Simulation summary

At the r²SCAN+rVV10 level, Ac3InS6 (Cmc21) shows a ΔH_f of -2.12 eV atom⁻¹. According to r2SCAN, InZnAg3 (P21/m) has a ΔH_f of -0.03 eV atom⁻¹. At the HSE06 level, ordered Bi2Te2.5S0.5 (R-3m) shows a computed VBM–CBM gap of 0.70 eV. According to AMSET without the carriers' screening of phonons (r²SCAN's bands fitted to HSE06's, with spin-orbit coupling), Ga8SbAs7 (F-43m) has a Seebeck coefficient calculated with AMSET at 600 K and an electron concentration of 10¹⁹ cm⁻³ of -101 μV/K, a polar optical phonon scattering rate of electrons in the pure crystal at 600 K of 9.9 per ps, a ratio of POP to total scattering rate for electrons in the pristine crystal at T = 600 K of 90 % and an electrical conductivity at an electron concentration of 10¹⁹ cm⁻³ and 600 K (AMSET) of 1323 S/cm. At the r2SCAN level, LaCuZn (Imma) shows an incompressibility of 68 GPa. According to r2SCAN, C14 Zn2Ti has a mass per unit volume of 6.70 g/cm3, a ΔE vs. competing phases of -53 meV per atom, an atomisation energy per atom of 2.83 eV atom⁻¹ and a Fermi-level density of states of 0.47 per eV per atom. At the AMSET without the carriers' screening of phonons (r²SCAN's bands fitted to HSE06's, with spin-orbit coupling) level, GaInCu2S4 (I-4) shows an AMSET-calculated hole mobility μ_h at 600 K of 15 cm2/V·s, a p-type PF_max (AMSET, 600 K) of 27.6 μW/(cm K²), a Seebeck coefficient calculated with AMSET at 600 K and a hole concentration of 10¹⁹ cm⁻³ of 508 μV/K, a maximum p-type thermoelectric figure of merit at 600 K (assumed κ_L) of 0.97, an AMSET hole mobility along the second-best axis at 600 K of 15 cm2/V·s and an inverse hole lifetime due to polar phonons in the impurity-free crystal at 600 K of 115.5 per ps. At the r2SCAN level, HgCd4 (I4/mmm) shows a modulus of rigidity of 11 GPa and a Young's modulus of elasticity of 32 GPa. At the r2SCAN level, FeSi-type osmium monosilicide shows a highest principal lattice thermal conductivity (LTC) at 300 K from an r2SCAN phonon BTE calculation of 18.04 W/mK. At the r²SCAN+rVV10 level, AlInMgS4 (P3m1) shows an average volume per atom of 22.0 Å3/atom. According to r²SCAN+U, PbMg30FeO32 (P4/mmm) has a net magnetization of 0.00 Bohr magnetons per atom. At the Boltzmann equation in r²SCAN level, chromium orthovanadate-III (remark: without scattering by spins) shows a max/min LTC anisotropy at 300 K (DFT-r2SCAN + BTE) of 1.08, a lowest directional κ_L at 300 K (r2SCAN, phonon BTE) of 26.15 W/mK and an isotropic average of the lattice thermal conductivity at 300 K at the r2SCAN level of 27.5 W/mK.